Computed values

At the r2SCAN level, Ta [Im-3m] ([100] tensile test at a constant confining pressure of 4 GPa, other stresses relaxed, stress and strain measured from the hydrostatically compressed state) shows a length of the most stretched Ta–Ta bond at 0% tensile strain of 3.282 Å, a length of the most stretched Ta–Ta bond at 1% tensile strain of 3.315 Å, a length of the most stretched Ta–Ta bond at 2.5% tensile strain of 3.364 Å, a length of the most stretched Ta–Ta bond at 5% tensile strain of 3.446 Å, a length of the most stretched Ta–Ta bond at 7.5% tensile strain of 3.528 Å and a length of the most stretched Ta–Ta bond at 10% tensile strain of 3.610 Å.